LDA run on TaRuCo2 (P4/mmm, no. 123), +5.4% shear strain between [110] and [001] finished: density of states within about 0.2 eV of the Fermi energy = 1.016 states/eV per atom, average Fermi velocity = 3.325 10⁵ m/s, E_strain = 22.13 meV/atom, tangential stress = 10.73 GPa
LDA run on iron diantimonide (FeSb2) (Pnnm, no. 58) finished: density of states within about 0.2 eV of the Fermi energy = 0.932 states/eV per atom, spin polarisation near the Fermi level = -66.60 %, maximum atom-resolved spin moment = 0.995 Bohr magnetons